Calculated properties

Formula & System & Functional & Remark & Result \\
\hline
the gas-phase protolysis CoCl2 + CH3CH(CH3)OH → Co(CH3CH(CH3)O)Cl + HCl & - & collision-limit rate theory on PW6B95-D3(BJ)//ωB97X-D3(BJ) & the same calculation in ωB97M-V missed its lab check on rates; no saddle was found, and the real rate may be far lower & log10 of the upper-bound bimolecular rate constant in cm³/(molecule·s) at 100 °C (high-pressure limit) -17.8; log10 of the upper-bound bimolecular rate constant in cm³/(molecule·s) at 200 °C (high-pressure limit) -16.1; log10 of the upper-bound bimolecular rate constant in cm³/(molecule·s) at 300 °C (high-pressure limit) -14.9; log10 of the upper-bound bimolecular rate constant in cm³/(molecule·s) at 400 °C (high-pressure limit) -14.1 \\
TaHCl4 + AlH3 → TaH2Cl3 + AlH2Cl (gas-phase ligand exchange) & - & collision-limit rate theory on PW6B95-D3(BJ)//ωB97X-D3(BJ) & not checked against measurements; no saddle was found, and the real rate may be far lower; one step's saddle wasn't found in DFT; the pair may be trapped as a complex & log10 of the upper-bound bimolecular rate constant in cm³/(molecule·s) at 100 °C (high-pressure limit) -9.4; log10 of the upper-bound bimolecular rate constant in cm³/(molecule·s) at 200 °C (high-pressure limit) -9.3; log10 of the upper-bound bimolecular rate constant in cm³/(molecule·s) at 300 °C (high-pressure limit) -9.3; log10 of the upper-bound bimolecular rate constant in cm³/(molecule·s) at 400 °C (high-pressure limit) -9.3 \\
gas-phase proton-transfer reaction ScBr3 + PH3 → Sc(PH2)Br2 + HBr & - & collision-limit rate theory on ωB97M-V//ωB97X-D3(BJ) & this method missed its lab check on rates; no saddle was found, and the real rate may be far lower & log10 of the upper-bound bimolecular rate constant in cm³/(molecule·s) at 100 °C (high-pressure limit) -30.2; log10 of the upper-bound bimolecular rate constant in cm³/(molecule·s) at 200 °C (high-pressure limit) -25.5; log10 of the upper-bound bimolecular rate constant in cm³/(molecule·s) at 300 °C (high-pressure limit) -22.4; log10 of the upper-bound bimolecular rate constant in cm³/(molecule·s) at 400 °C (high-pressure limit) -20.2 \\
gas-phase protolysis Ni(tmeda)Cl2 + H2O2 → Ni(tmeda)(OOH)Cl + HCl & tmeda: tetramethylethylenediamine & collision-limit rate theory on r2SCAN-D4//ωB97X-D3(BJ) & the same calculation in ωB97M-V missed its lab check on rates; no saddle was found, and the real rate may be far lower & log10 of the upper-bound bimolecular rate constant in cm³/(molecule·s) at 100 °C (high-pressure limit) -19.1; log10 of the upper-bound bimolecular rate constant in cm³/(molecule·s) at 200 °C (high-pressure limit) -17.2; log10 of the upper-bound bimolecular rate constant in cm³/(molecule·s) at 300 °C (high-pressure limit) -15.9; log10 of the upper-bound bimolecular rate constant in cm³/(molecule·s) at 400 °C (high-pressure limit) -15.0 \\
gas-phase proton-transfer reaction RhCl3 + CH3SH → Rh(CH3S)Cl2 + HCl & - & collision theory for hard spheres 5 Å across & not checked against measurements; no saddle was found, and the real rate may be far lower; needs a change of spin, so may be far slower & upper-bound log10 k_inf (singlet pathway, T = 100 °C, k_inf in cm3 molecule-1 s-1) -9.5; upper-bound log10 k_inf (singlet pathway, T = 200 °C, k_inf in cm3 molecule-1 s-1) -9.4; upper-bound log10 k_inf (singlet pathway, T = 300 °C, k_inf in cm3 molecule-1 s-1) -9.4; upper-bound log10 k_inf (singlet pathway, T = 400 °C, k_inf in cm3 molecule-1 s-1) -9.3 \\
gas-phase proton-transfer reaction RuClF(CO)3 + HF → RuF2(CO)3 + HCl & - & collision-limit rate theory on PW6B95-D3(BJ)//ωB97X-D3(BJ) & the same calculation in ωB97M-V missed its lab check on rates; no saddle was found, and the real rate may be far lower & log10 of the upper-bound bimolecular rate constant in cm³/(molecule·s) at 100 °C (high-pressure limit) -17.1; log10 of the upper-bound bimolecular rate constant in cm³/(molecule·s) at 200 °C (high-pressure limit) -15.4; log10 of the upper-bound bimolecular rate constant in cm³/(molecule·s) at 300 °C (high-pressure limit) -14.3; log10 of the upper-bound bimolecular rate constant in cm³/(molecule·s) at 400 °C (high-pressure limit) -13.6 \\
the gas-phase abstraction MoO2Br2 + GeH3 → MoO2Br + GeH3Br & - & collision-limit rate theory on ωB97M-V//ωB97X-D3(BJ) & not checked against measurements; no saddle was found, and the real rate may be far lower & log10 of the upper-bound bimolecular rate constant in cm³/(molecule·s) at 100 °C (high-pressure limit) -9.5; log10 of the upper-bound bimolecular rate constant in cm³/(molecule·s) at 200 °C (high-pressure limit) -9.5; log10 of the upper-bound bimolecular rate constant in cm³/(molecule·s) at 300 °C (high-pressure limit) -9.5; log10 of the upper-bound bimolecular rate constant in cm³/(molecule·s) at 400 °C (high-pressure limit) -9.4 \\
ScBr3 + Ga(CH3)3 → Sc(CH3)Br2 + Ga(CH3)2Br (gas-phase ligand exchange) & - & collision-limit rate theory on PW6B95-D3(BJ)//ωB97X-D3(BJ) & not checked against measurements; no saddle was found, and the real rate may be far lower & log10 of the upper-bound bimolecular rate constant in cm³/(molecule·s) at 100 °C (high-pressure limit) -16.2; log10 of the upper-bound bimolecular rate constant in cm³/(molecule·s) at 200 °C (high-pressure limit) -14.5; log10 of the upper-bound bimolecular rate constant in cm³/(molecule·s) at 300 °C (high-pressure limit) -13.3; log10 of the upper-bound bimolecular rate constant in cm³/(molecule·s) at 400 °C (high-pressure limit) -12.5 \\
ScBr3 + Al(C2H5)3 → Sc(C2H5)Br2 + Al(C2H5)2Br (gas-phase ligand exchange) & - & collision-limit rate theory on PBE0-D3(BJ)//ωB97X-D3(BJ) & not checked against measurements; no saddle was found, and the real rate may be far lower; the pair may be trapped as a complex & log10 of the upper-bound bimolecular rate constant in cm³/(molecule·s) at 100 °C (high-pressure limit) -11.3; log10 of the upper-bound bimolecular rate constant in cm³/(molecule·s) at 200 °C (high-pressure limit) -10.7; log10 of the upper-bound bimolecular rate constant in cm³/(molecule·s) at 300 °C (high-pressure limit) -10.3; log10 of the upper-bound bimolecular rate constant in cm³/(molecule·s) at 400 °C (high-pressure limit) -10.1 \\
the gas-phase protolysis WH3Br2 + H2 → WH4Br + HBr & - & collision-limit rate theory on ωB97M-V//ωB97X-D3(BJ) & this method missed its lab check on rates; no saddle was found, and the real rate may be far lower; strong spin-orbit coupling is left out & log10 of the upper-bound bimolecular rate constant in cm³/(molecule·s) at 100 °C (high-pressure limit) -27.8; log10 of the upper-bound bimolecular rate constant in cm³/(molecule·s) at 200 °C (high-pressure limit) -23.6; log10 of the upper-bound bimolecular rate constant in cm³/(molecule·s) at 300 °C (high-pressure limit) -20.8; log10 of the upper-bound bimolecular rate constant in cm³/(molecule·s) at 400 °C (high-pressure limit) -18.8 \\
gas-phase proton-transfer ligand exchange between ZnCl2 and CH3CH(CH3)OH forming Zn(CH3CH(CH3)O)Cl + HCl & - & collision-limit rate theory on ωB97M-V//ωB97X-D3(BJ) & this method missed its lab check on rates; no saddle was found, and the real rate may be far lower & log10 of the upper-bound bimolecular rate constant in cm³/(molecule·s) at 100 °C (high-pressure limit) -22.0; log10 of the upper-bound bimolecular rate constant in cm³/(molecule·s) at 200 °C (high-pressure limit) -19.4; log10 of the upper-bound bimolecular rate constant in cm³/(molecule·s) at 300 °C (high-pressure limit) -17.8; log10 of the upper-bound bimolecular rate constant in cm³/(molecule·s) at 400 °C (high-pressure limit) -16.6 \\
Al(CH3)2Cl + (CH3)3CNH2 → Al((CH3)3CNH)(CH3)2 + HCl (protonolysis, gas phase) & - & collision-limit rate theory on CCSD(T)//ωB97X-D3(BJ) & the same calculation in ωB97M-V missed its lab check on rates; no saddle was found, and the real rate may be far lower & log10 of the upper-bound bimolecular rate constant in cm³/(molecule·s) at 100 °C (high-pressure limit) -21.5; log10 of the upper-bound bimolecular rate constant in cm³/(molecule·s) at 200 °C (high-pressure limit) -19.3; log10 of the upper-bound bimolecular rate constant in cm³/(molecule·s) at 300 °C (high-pressure limit) -17.9; log10 of the upper-bound bimolecular rate constant in cm³/(molecule·s) at 400 °C (high-pressure limit) -16.8 \\
TaH3F2 + BH3 → TaH4F + BH2F (gas-phase ligand exchange) & - & collision-limit rate theory on r2SCAN-D4//ωB97X-D3(BJ) & not checked against measurements; no saddle was found, and the real rate may be far lower; the pair may be trapped as a complex & log10 of the upper-bound bimolecular rate constant in cm³/(molecule·s) at 100 °C (high-pressure limit) -20.5; log10 of the upper-bound bimolecular rate constant in cm³/(molecule·s) at 200 °C (high-pressure limit) -17.8; log10 of the upper-bound bimolecular rate constant in cm³/(molecule·s) at 300 °C (high-pressure limit) -16.1; log10 of the upper-bound bimolecular rate constant in cm³/(molecule·s) at 400 °C (high-pressure limit) -14.8 \\
GaF3 + (CH3)3CNH2 → Ga((CH3)3CNH)F2 + HF (protonolysis, gas phase) & - & collision-limit rate theory on ωB97M-V//ωB97X-D3(BJ) & this method missed its lab check on rates; no saddle was found, and the real rate may be far lower; the pair may be trapped as a complex & log10 of the upper-bound bimolecular rate constant in cm³/(molecule·s) at 100 °C (high-pressure limit) -12.5; log10 of the upper-bound bimolecular rate constant in cm³/(molecule·s) at 200 °C (high-pressure limit) -11.9; log10 of the upper-bound bimolecular rate constant in cm³/(molecule·s) at 300 °C (high-pressure limit) -11.6; log10 of the upper-bound bimolecular rate constant in cm³/(molecule·s) at 400 °C (high-pressure limit) -11.3 \\
gas-phase ligand exchange CuCl + Si(CH3)3(N(CH3)2) → Cu(N(CH3)2) + SiCl(CH3)3 & - & collision-limit rate theory on r2SCAN-D4//ωB97X-D3(BJ) & not checked against measurements; no saddle was found, and the real rate may be far lower; the pair may be trapped as a complex & log10 of the upper-bound bimolecular rate constant in cm³/(molecule·s) at 100 °C (high-pressure limit) -18.7; log10 of the upper-bound bimolecular rate constant in cm³/(molecule·s) at 200 °C (high-pressure limit) -16.5; log10 of the upper-bound bimolecular rate constant in cm³/(molecule·s) at 300 °C (high-pressure limit) -15.1; log10 of the upper-bound bimolecular rate constant in cm³/(molecule·s) at 400 °C (high-pressure limit) -14.0 \\
gas-phase ligand exchange Al(CH3CH(CH3)O)(CH3)2 + Ga(CH3)3 → Al(CH3)3 + Ga(CH3CH(CH3)O)(CH3)2 & - & collision-limit rate theory on r2SCAN-D4//ωB97X-D3(BJ) & not checked against measurements; no saddle was found, and the real rate may be far lower & log10 of the upper-bound bimolecular rate constant in cm³/(molecule·s) at 100 °C (high-pressure limit) -17.5; log10 of the upper-bound bimolecular rate constant in cm³/(molecule·s) at 200 °C (high-pressure limit) -15.9; log10 of the upper-bound bimolecular rate constant in cm³/(molecule·s) at 300 °C (high-pressure limit) -14.8; log10 of the upper-bound bimolecular rate constant in cm³/(molecule·s) at 400 °C (high-pressure limit) -14.0 \\